First-principles data

DFT-PBEsol predicts that Pt$_2$Sc$_5$Sb [No. 140] has a net magnetization of 0.00 μB/atom.